According to r²SCAN + Landauer transport, the B-doped Σ5 (310)[001] symmetric tilt grain boundary in bcc Mo (interstitial occupancy, solute areal density of 6.37×10¹⁴ cm⁻²) (remark: this method missed its lab check on pure metals' clean boundaries; the solute changed the boundary's structure) has a specific resistance added to the clean boundary's of 0.818 fΩ m², a specific resistance of 1.48 fΩ m², a mean electron reflection probability of 64.6 % and a Landauer conductance per area of 0.4349 ×10¹⁵ S/m².